Calculated properties

compound; case; method; mean distance from Si to 4 Si neighbours (for the defect's Si) [Å]; net spin moment [μB]
4H-SiC; Si_C center, 4H structure, net charge 0, C3v-symmetric geometry; DFT-r2SCAN; 2.145; 0